Calculated properties

1. the reaction Ru(dmbd)(CO)3* → Ru(CH3C(CH2)C(CH2)CH2)(CO)3* + H* on Ru(10-15) precovered with 1.2 dmbd per nm², 1.69 nm² cell, dmbd: 2,3-dimethylbutadiene: rev-vdW-DF2 (remark: this method missed its lab check on clean surfaces' barriers; the clean surface was searched harder than the layer; it binds differently on the clean surface) energy of the transition state less that on the clean surface, both relative to the gas 0.96 eV
2. reaction MoCp(CO)2(NO)* → MoCp(CO)2* + NO* on Mo(321) precovered with 6.6 CO per nm², cell cross-section 1.67 nm^2: rev-vdW-DF2 (remark: this method missed its lab check on clean surfaces' barriers; the saddle has no imaginary mode on a rigid slab; the layer rearranges into a higher form than its reference, and a lower one may exist; the clean surface's value is doubtful) energy of the transition state less that on the clean surface, both relative to the gas 1.60 eV